Calculated properties

| Formula | System | Theory | Remark | Transition level below conduction band (+2/+1) [eV] | Transition level above valence band (+2/+1) [eV] |
|---|---|---|---|---|---|
| +2 charged peroxide defect (self-trapped holes) in melt-quenched amorphous InGaZnO4 (3 K/ps) | on atoms within a few Å of an O site at the top of the valence band, originally bonded to Ga at 1.86 Å, Zn at 1.88 Å, In at 2.10 Å, Zn at 2.15 Å | r2SCAN meta-GGA | a learned potential made the glass; not checked against measurements, and a related check on crystals missed; a single hole may be bound too weakly; one site in one model | 1.11 | 0.37 |